Simulation summary

a-Hf–Si–Ta–O (29.4 at.% Hf, 2 at.% Si, 1.7 at.% Ta and 66.9 at.% O) by r2SCAN+rVV10 (remark: a learned potential made the glass) => vibrational specific heat (harmonic, T = 500 K) 0.331 J g⁻¹ K⁻¹, vibrational specific heat (harmonic, T = 600 K) 0.343 J g⁻¹ K⁻¹
a-SiN0.613 (ρ = 2.332 g/cm³) by r2SCAN+rVV10 (remark: a learned potential made the glass) => vibrational specific heat (harmonic, T = 500 K) 0.919 J g⁻¹ K⁻¹, vibrational specific heat (harmonic, T = 600 K) 0.966 J g⁻¹ K⁻¹